Calculated properties

We ran PBEsol on B1 indium nitride (under biaxial strain of +1.6% in the (001) plane) and found that its frequency of the lowest Γ-point optical mode (negative values denote imaginary frequencies) is 211.8 cm⁻¹.
We ran r2SCAN on a sheet of ScGeBiS4 (remark: doubtful) and found that its E_vac − E_CBM is 5.4 eV.